According to GGA-PBEsol, PtAuSn6Ge2 (space group P1, no. 1) has an excess enthalpy over a mechanical mixture of C222 PtAuSn8 and C222 PtAuGe8 of 9.277 meV per atom.